Computed values

With HSE, we obtain for Cu₄SiP [R3̄m, rhombohedral] an E_form of 0.02 eV/atom. With r²SCAN, we obtain for Nb3Mo2Ru [P4/mmm] a ρph(300 K) in the ab plane of 13.24 micro-ohm cm, a phonon-limited resistivity along the c axis at 300 K of 21.55 micro-ohm cm, an electron-phonon coupling strength λ of 0.593 and a mean free path le of conduction electrons at 300 K of 7.904 nm. With r²SCAN, we obtain for Cu₂GaAlSeS₃ [P1, triclinic] an effective mass of electrons of 0.20 m₀. Calculations on NbRhGe [F-43m] (+1.5% uniaxial strain along [110], other dimensions held) with MACE-MPA-0 (machine-learned potential) yield a ΔE vs. the undeformed cell of 3.594 meV atom⁻¹ and a uniaxial stress σ (positive in tension) of 4.181 GPa.